{"formula": "hydroxylated (001) surface of anatase TiO2 with 4.7 terminal OH groups per nm²", "case": "intact adsorbed aniline, at a coverage of 0.78/nm²", "xc": "r2SCAN on r2SCAN+rVV10 geometries", "remark": "the real surface's full reconstruction is left out", "ΔE_vac (adsorbate-covered minus adsorbate-free surface) [eV]": -0.55}
{"formula": "hydroxylated wz-ZnO(0001) (5.6 μ-OH nm⁻²)", "case": "adsorbed product of the step O-H* + InCp → O-In* + CpH, at a coverage of 0.92/nm²", "xc": "r2SCAN on r2SCAN+rVV10 geometries", "remark": "the slab has an unscreened polarization field; the product may have lower forms", "ΔE_vac (adsorbate-covered minus adsorbate-free surface) [eV]": 0.82}
{"formula": "NH2-terminated α-cristobalite SiO2(101) (4.9 NH2/nm²)", "case": "reacted O3 (split into H2NO (with NH2 from the slab, with no bond to the surface) and O2 (on Si)), at a coverage of 0.61/nm²", "xc": "r2SCAN on r2SCAN+rVV10 geometries", "remark": "one of several forms of this termination; the surface is metastable, as it has a lower form; other products may be lower", "ΔE_vac (adsorbate-covered minus adsorbate-free surface) [eV]": 0.73}
{"formula": "pristine (-111) facet of m-HfO2", "case": "intact adsorbed BuSH, at a coverage of 0.76/nm²", "xc": "r2SCAN on r2SCAN+rVV10 geometries", "ΔE_vac (adsorbate-covered minus adsorbate-free surface) [eV]": -0.34}
{"formula": "clean α-Al2O3(0001)", "case": "intact adsorbed TaF5, at a coverage of 0.73/nm²", "xc": "r2SCAN on r2SCAN+rVV10 geometries", "ΔE_vac (adsorbate-covered minus adsorbate-free surface) [eV]": 0.74}